Simulation summary

Task: estimate the HSE06 result for CsCl-type AlPd (biaxially strained by -1.2% in the (001) plane) (remark: doubtful: the k-mesh, or the interpolation on it, may be too coarse).
Answer: energy relative to the unstrained cell 1.691 meV/atom and mean in-plane stress, positive in tension -1.472 GPa

Task: estimate the PET-OMAD-S (machine-learned potential) result for IrAgCu3 (Cm) (+2.4% biaxial strain in the (001) plane).
Answer: energy relative to the unstrained cell 15.62 meV/atom and mean in-plane stress, positive in tension 7.503 GPa

Task: estimate the GGA-PBEsol result for SnSrK<sub>2</sub>Te<sub>4</sub> (I-42m, no. 121) (-1.5% strain applied along the [100] axis).
Answer: energy relative to the unstrained cell 0.745 meV/atom and uniaxial stress, positive in tension -0.462 GPa

Task: estimate the GFN1-xTB (tight binding) result for 4H-Ag (biaxially strained by +2% in the (0001) plane).
Answer: energy relative to the unstrained cell 5.242 meV/atom and mean in-plane stress, positive in tension 2.225 GPa

Task: estimate the PBEsol+D3(BJ) result for AlN (R3m, no. 160) (uniaxially strained by +1.6% along [0001], zero transverse strain).
Answer: energy relative to the unstrained cell 3.476 meV/atom and uniaxial stress, positive in tension 6.670 GPa

Q: What does PET-OMat-S (machine-learned potential) give for Ca<sub>4</sub>N<sub>2</sub>ClI (P-6m2, no. 187) (uniaxially strained by -3% along [11-20], zero transverse strain)?
A: The energy relative to the unstrained cell is 7.517 meV/atom and the uniaxial stress, positive in tension is -3.882 GPa.

Q: What does LDA give for AlB2N3 (Cm) (+1% biaxial strain in the (001) plane)?
A: The energy relative to the unstrained cell is 2.897 meV/atom and the mean in-plane stress, positive in tension is 5.381 GPa.

Task: estimate the PET-OMAD-S (machine-learned potential) result for Ag2HgGeSSe3 (Cm) (+1% biaxial strain in the (001) plane, other dimensions held).
Answer: energy relative to the unstrained cell 1.748 meV/atom and mean in-plane stress, positive in tension 1.089 GPa